Simulation summary

Q: What does AM05 give for MgPtSi (P4/nmm)?
A: The average volume per atom is 17.1 Å³ per atom.

Task: estimate the r2SCAN meta-GGA result for ZrTaIr2 (Pm).
Answer: average volume per atom 17.3 Å³ per atom

Task: estimate the DFT-LDA result for Ta2V2W3 (R-3m).
Answer: density of electronic states g(E) within roughly 0.2 eV on either side of the Fermi level 0.999 states/eV per atom

Q: What does r2SCAN meta-GGA give for Au3NbSeTe3 (R3m)?
A: The enthalpy of formation is -0.33 eV atom⁻¹.

Q: What does DFT (PBEsol) give for ordered Mg1.75Zn0.25Ge (P-43m)?
A: The K_0 is 54 GPa.

Q: What does HSE06 hybrid DFT give for BaSiS3 (C2/m)?
A: The computed energy band gap is 3.92 eV.

Task: estimate the rev-vdW-DF2 result for BaZnBO3F (P-6).
Answer: computed minimum direct band gap 4.198 eV

Task: estimate the HSE06 hybrid DFT result for ordered Rb0.5Cs0.5ScSe2 (P-6m2) (with the lattice vectors of RbCsSc2S4).
Answer: computed energy band gap 2.03 eV

Task: estimate the DFT (PBEsol) result for Au6In (P4/mmm).
Answer: wavenumber of the lowest-lying optical phonon at the Brillouin zone centre (negative if imaginary) 46.09 cm-1, phonon-limited basal-plane resistivity at 300 K 12.03 μΩ·cm, ρ_ph(300 K) along c 10.85 μΩ·cm, electron-phonon coupling constant λ 0.370 and average distance an electron travels between collisions at 300 K 12.08 nm

Task: estimate the r2SCAN meta-GGA result for Ca2Sn3O8 (C2/m) (+1% uniaxial strain along [010]).
Answer: largest Sn–ligand distance in the first coordination shell 2.174 Å and average Poisson strain -0.306 %

Task: estimate the DFT (PBEsol) result for LaScSe2 (R-3m).
Answer: computed energy band gap 0.00 eV

Q: What does PET-MAD-S 1.6 (machine-learned potential) give for K2GeBr4 (C2/m)?
A: The average volume per atom is 31.9 Å³ per atom.

Task: estimate the PET-MAD-S 1.6 (machine-learned potential) result for Al2WO6 (P-31m) (remark: without LO-TO splitting).
Answer: top zone-centre optical mode 864 cm-1

Task: estimate the DFT (PBEsol) result for ordered SrMgPdSn1.5Ge0.5 (C2).
Answer: enthalpy of formation -0.60 eV atom⁻¹

Task: estimate the DFT (PBEsol) result for Ti2CrFe (Fm-3m).
Answer: density of electronic states g(E) within roughly 0.2 eV on either side of the Fermi level 1.120 states/eV per atom, average v_F 3.186 10⁵ m/s, spin polarization near the Fermi level -54.07 %, Voigt–Reuss–Hill shear modulus 70.58 GPa, modulus of elasticity (Hill average) 186.9 GPa and c11 309.8 GPa

Q: What does PET-OMAD-S (machine-learned potential) give for Ca2Nb2O7 (C2/m)?
A: The K_0 is 91 GPa.

Task: estimate the r2SCAN meta-GGA result for Zn2Cu (P4/nmm) ((001) biaxial strain, ε = -2.4%) (remark: without LO-TO splitting).
Answer: top zone-centre optical mode 222 cm-1

Experimentally, MgTi2O5 (Cmcm) has a refractive index of 2.19 (at 589 nm, middle principal value).
Task: estimate the HSE06+BSE result for karrooite (MgTi2O5) (Cmcm).
Answer: ground-state direct-exciton binding energy 0.606 eV and n at 589 nm including e–h interaction 2.303

Task: estimate the DFT (PBEsol) result for Ag2Al (Cmmm) (remark: without LO-TO splitting).
Answer: top zone-centre optical mode 248 cm-1

Task: estimate the r2SCAN meta-GGA result for Rb2NaInI4 (P2/m) ((100) biaxial strain, ε = -0.75%).
Answer: lattice parameter a 8.727 Å, b lattice parameter 4.948 Å, c lattice constant 8.647 Å, crystallographic density D_x 3.837 g/cm3, mean NN distance 3.445 Å and shortest Rb–X distance (X in the first shell) 3.601 Å

Task: estimate the r2SCAN meta-GGA result for ordered Cs0.5Rb0.25K0.25H (Cmmm).
Answer: average volume per atom 29.2 Å³ per atom

Task: estimate the DFT (PBEsol) result for Zn2InSb2 (P-3m1).
Answer: average volume per atom 24.3 Å³ per atom

Task: estimate the PBEsol+DMFT result for Mo2CuAl (P4/mmm).
Answer: maximum PM-phase persistent d-shell moment 0.091 μB, largest unscreened (instantaneous) d-shell local moment 1.739 μB and quasi-particle mass in units of the bare band mass 1.108

Task: estimate the DFT (PBEsol) result for HfNbP (P-62m).
Answer: density of electronic states g(E) within roughly 0.2 eV on either side of the Fermi level 0.948 states/eV per atom, Voigt–Reuss–Hill shear modulus 93.96 GPa, modulus of elasticity (Hill average) 242.3 GPa, c11 299.6 GPa, c12 152.7 GPa and c13 129.3 GPa